* wurtzite ZnO with yttrium substituted on 4.17% of cation sites and a compensating cation-vacancy concentration of 2.08% of cation sites, σ = 0, monodomain, single SQS configuration, Zn45Y2O48: r²SCAN+rVV10 (remark: not checked against measurements) piezoelectric stress coefficient e33 1.41 C/m2, piezoelectric stress coefficient e31 -0.53 C/m2, piezoelectric stress coefficient e15 -0.46 C/m2, effective e31 of a clamped film -1.24 C/m2